First-principles data

| Compound | Space group | System | Functional | Remark | Result |
|---|---|---|---|---|---|
| ScAg2Al | Fm-3m | dilute Cu solute | DFT-r2SCAN | it replaces Ag; with a chemical potential of -0.07 eV for the replaced atom | heat of solution ΔH_sol from the pure element -0.12 eV |
| Cs2HfF6 | P-3m1 | (01-11) surface, ending in 2 F over F | DFT-r2SCAN | - | surface formation energy 0.18 J/m2 |
| rhombohedral ZnMgSe2 | R3m, no. 160 | Al(Zn), under the most favorable growth conditions for the defect | r²SCAN+rVV10 with HSE06 band edges | - | formation energy with the Fermi level at midgap -0.42 eV |
| monoclinic Bi2Pd2Ba | P21/m, no. 11 | (100) surface plane, terminated by Pd over BaPdBi | r²SCAN+rVV10 | - | surface relaxation Δz of the outer Pd atoms (relative to the slab center, outward positive) -0.71 angstrom |
| orthorhombic Y2SrO4 | Pnma, no. 62 | v(Y), Wyckoff position 4c at (0.08, 0.25, 0.39) | r²SCAN with HSE06 band edges | further charges may be stable | (+/2−) transition level above the valence band 0.86 eV; (+/2−) transition level below the conduction band 4.45 eV; (2−/3−) triple acceptor level above the valence band 1.90 eV; (2−/3−) triple acceptor level below the conduction band 3.41 eV |
| Cu2CdGeSe2S2 | Fmm2 | Sb on Ge's site | r²SCAN with HSE06 band edges | - | emission FWHM at 300 K for hole capture in charge state 0 0.27 eV |
| rhombohedral Tl2GeTeO6 | R3, no. 146 | - | DFT-HSE06 | - | calculated monolayer bandgap Eg 4.21 eV |
| WMoSe2S2 | P-6m2 | Se vacancy | DD-RSH-CAM | - | (0/−) acceptor level above the valence band 1.22 eV; (0/−) acceptor level below the conduction band 0.09 eV |
| CeAuCd | P-62m | (10-11) surface, ending in Cd over Ce | DFT-r2SCAN | - | work function Φ 3.07 eV |
| akimotoite (MgSiO3) | R-3 | (10-11) surface, ending in O over Si | DFT-r2SCAN | - | surface formation energy 1.30 J/m2 |
| monoclinic BiTe2 | C2/m, no. 12 | (001) surface plane, terminated by Te over Bi, from the bulk band edges | r²SCAN+rVV10 | - | ionization potential (IP) 4.68 eV |
| tetragonal NiMgO2 | P4/mmm, no. 123 | (110) surface plane, terminated by NiMgO2 over NiMgO2, from the bulk band edges | DFT-HSE06 | - | ionization potential (IP) 5.70 eV |
| fergusonite TaHoO4 | C2/c, no. 15 | Zr(Ho) | r²SCAN with HSE06 band edges | - | N_unpaired (excluding 4f, q = +1) 0.00; N_unpaired (excluding 4f, q = 0) 1; N_unpaired (excluding 4f, q = -1) 0.00 |
| monoclinic AgPO3 | P21/c, no. 14 | v(Ag), under the most favorable growth conditions for the defect | r²SCAN with HSE06 band edges | further charges may be stable | defect formation energy of the 0 charge state for EF at the valence band edge 0.59 eV; defect formation energy of the -1 charge state for EF at the valence band edge 1.75 eV |
| hexagonal NiTi5Sb3 | P63/mcm, no. 193 | isolated Pt solute atom | DFT-r2SCAN | it replaces Ni | dissolution energy at saturation 0.32 eV; volume change of the host lattice 6.4 Å³ per solute atom |
| cubic AuLi3 | Fm-3m, no. 225 | (110) surface plane, terminated by AuLi3 over AuLi3 | DFT-r2SCAN | - | surface formation energy 0.67 J/m2 |
| BaCu2SnSe4 | Ama2 | (011) surface, ending in Se over 2 Cu, from the bulk band edges | DFT-HSE06 | - | electron affinity 4.01 eV |
| tetragonal AgCsF3 | I4/mcm, no. 140 | (101) surface plane, terminated by a half layer of CsF over F | DFT-r2SCAN | - | calculated band gap at the surface 0.00 eV |
| (YxCa1−x)2Ru2O7 (x = 0.875) | Fd-3m, no. 227 | random solid solution | DFT-r2SCAN | - | mean magnitude of ms(Ru) inside atomic spheres 1.20 Bohr magnetons |
| AuRhS2 | R-3m | (01-12) surface, ending in S over AuRh, from the bulk band edges | DFT-r2SCAN | - | electron affinity 4.92 eV |
| orthorhombic ThCuTlSe3 | Cmcm, no. 63 | v(Tl) | r²SCAN+rVV10 with HSE06 band edges | - | (0/−) acceptor level above the valence band 0.03 eV; (0/−) acceptor level below the conduction band 2.23 eV |
| ZnAl2S4 | Fd-3m | Si on Al's site | r²SCAN with HSE06 band edges | - | zero-phonon line (ZPL) for hole capture at q = 0 2.60 eV; relaxation energy for hole capture in charge state 0 0.38 eV; average phonon energy for hole capture in charge state 0 40 meV; S (Huang–Rhys, lower bound) for h⁺ capture at q = 0 9.5; classical energy barrier for hole capture by multiphonon emission at charge 0 3.22 eV; PL peak position for radiative hole capture by the 0 charge state 2.22 eV |
| tetragonal MgGeAs2 | I-42d, no. 122 | v(Mg) | r²SCAN with HSE06 band edges | - | number of unpaired spins in charge state +2 0.00; number of unpaired spins in charge state +1 1; number of unpaired spins in charge state 0 0.00; number of unpaired spins in charge state -1 1; number of unpaired spins in charge state -2 0.00 |
| orthorhombic Bi2CaBa2 | Cmc21, no. 36 | C(Bi), 4a site (0, 0.18, 0.74), most favorable growth conditions for the defect | r²SCAN+rVV10 with HSE06 band edges | - | defect formation energy of the 0 charge state for EF at the valence band edge 3.27 eV; defect formation energy of the -1 charge state for EF at the valence band edge 4.08 eV |